First-principles data

Calculations on GaAg3Sr3 in C2/m with DFT (r2SCAN) yield an average volume of strontium atoms by Bader partitioning of 22.7 Å3, an average volume of silver atoms by Bader partitioning of 36.2 Å3 and an average volume of gallium atoms by Bader partitioning of 25.5 Å3.
With DFT (r2SCAN), we obtain for AgPt4Sr2Ge3 in P-4m2 an average volume of strontium atoms by Bader partitioning of 17.7 Å3, an average volume of platinum atoms by Bader partitioning of 24.3 Å3, an average volume of silver atoms by Bader partitioning of 18.4 Å3 and an average volume of germanium atoms by Bader partitioning of 16.6 Å3.
With DFT (r2SCAN), we obtain for InBa2O3Cl in P4/nmm a bandgap pressure coefficient αP of 59.2 meV/GPa, a calculated dE_g/d ln V of -4.12 eV, a calculated slope of the minimum direct gap vs. ln(V/V0) of -5.44 eV and a bulk modulus B of 69.7 GPa.
With r2SCAN+U, we obtain for FeLa2CaO6 in P-1 an average Bader charge of Ca of 1.52 e, an average Bader charge of La of 2.13 e, an average Bader charge of Fe of 1.84 e and an average Bader charge of O of -1.27 e.
With DFT (r2SCAN), we obtain for PtNi9Ti2 in P4/mmm a total magnetic moment per atom of 0.12 Bohr magnetons per atom.
With DFT (r2SCAN), we obtain for SnTiScC in P-3m1 a tin 5p occupation number per atom of 2.9, an occupied Sn 5p band center relative to the Fermi level of -3.00 eV, a carbon 2p occupation number per atom of 3.4 and an occupied C 2p band center relative to the Fermi level of -2.91 eV.
With DFT (r2SCAN), we obtain for HfZr7 in Immm (remark: metallic, and in good metals electrons carry most of the heat) a ratio of bulk modulus to shear modulus of 2.06, a compressional wave velocity of 4.64 km s⁻¹, a vt of 2.52 km s⁻¹, an average speed of sound of 2.81 km s⁻¹, a Debye temperature of 294 K and a κ_min of 0.66 W/(m·K).
With DFT (r2SCAN), we obtain for MgPt7As2 in I4/mmm an average Bader charge of Mg of 1.67 e, an average Bader charge of Pt of -0.37 e and an average Bader charge of As of 0.46 e.
Calculations on C12H15N3O4 in P1 with r2SCAN+rVV10 shifted to the HSE06 gap yield a n (λ = 589 nm, E at 24° to b) of 1.55, a refractive index for 589 nm light polarised at an angle of 17° to the a-axis of 1.74 and a refractive index at 589 nm at 43° to the c axis of 2.03.
With DFT (r2SCAN), we obtain for YScP in I4/mmm an average volume of yttrium atoms by Bader partitioning of 17.7 Å3, an average volume of scandium atoms by Bader partitioning of 13.8 Å3 and an average volume of phosphorus atoms by Bader partitioning of 30.2 Å3.
With DFT (r2SCAN), we obtain for ZrFeRh4Zn2 in P4/mmm a real part of the dielectric constant at a wavelength of 633 nm of 8.1 and a dielectric loss factor ε″ at 633 nm wavelength of 25.
Calculations on HfLi4GeO6 in C2 with DFT (r2SCAN) yield a dNN(Ge–O) of 1.91 Å, a dNN(Li–O) of 2.00 Å and a dNN(Hf–O) of 2.07 Å.
Calculations on InPbBr3 in P2_1/m with r2SCAN+rVV10 yield an electron density-of-states effective mass of 1.2 mₑ, a Nc at 300 K of 3.4e+19 per cm³, an energy separation to the next conduction band of 0.03 eV, a valence-band hole effective mass of 1.3 mₑ, a hole density-of-states effective mass of 2.6 mₑ and a valence-band effective DOS at 300 K of 1e+20 per cm³.
Calculations on NiRh3Pt in C2/m with DFT (r2SCAN) yield an electronic density of states N(EF) with SO coupling of 1.35 per eV per atom and a cohesive energy Ec including the spin-orbit interaction of 5.11 eV per atom.
With hybrid DFT (HSE06), we obtain for La5Sn3N in C2/m a calculated band gap with SOC of 0.00 eV.
Calculations on MnRu5Ga4 in P4/mmm with DFT (r2SCAN) yield a G-modulus of 111 GPa, a Young's modulus (Y) of 285 GPa, a transverse contraction ratio of 0.29, a volumetric mass density of 10.4 g/cc, a bulk modulus B of 222 GPa and an AU of 0.25.